Simulation summary

| Compound | Symmetry | experimental value | Functional | Result |
|---|---|---|---|---|
| CaNbO4 | P2_1/c | - | hybrid DFT (HSE06) | high-frequency dielectric constant ε∞ 4.03; lowest zone-centre optical mode frequency 64 cm⁻¹; wavenumber of the highest vibrational mode at the Brillouin zone center with TO–LO splitting 956 cm⁻¹ |
| CoAs2O6 | P-31m | - | HSE06, on the structure from r2SCAN+U | high-frequency dielectric constant ε∞ 3.80 |
| BaSrTi2O6 | I4mm | Ba0.5Sr0.5TiO3 (alloy, Pm-3m): electronic permittivity 5.72 (298 K, square of refractive index, film deposited at 40% OMR, refractive index squared) | hybrid DFT (HSE06) | high-frequency dielectric constant ε∞ 4.94; lowest zone-centre optical mode frequency -87 cm⁻¹; wavenumber of the highest vibrational mode at the Brillouin zone center with TO–LO splitting 826 cm⁻¹ |
| NdCu3S3 | P-31m | - | hybrid DFT (HSE06) | high-frequency dielectric constant ε∞ 7.69; lowest zone-centre optical mode frequency 74 cm⁻¹; wavenumber of the highest vibrational mode at the Brillouin zone center with TO–LO splitting 328 cm⁻¹ |